compound, symmetry, theory, absorption cross section per unit volume of a small sphere in water from 400 to 700 nm [μm²/μm³], absorption cross section per unit volume of a small sphere in water from 700 to 1350 nm [μm²/μm³]
ZnLa3N, Pnma, r²SCAN+rVV10, 24, 5.7
AlTaTi2, Cmcm, r2SCAN, 12, 5.1
CuInGa, P42/mmc, r2SCAN, 8.2, 3.2
Rh2MnAl, P4/mmm, r2SCAN, 15, 5.8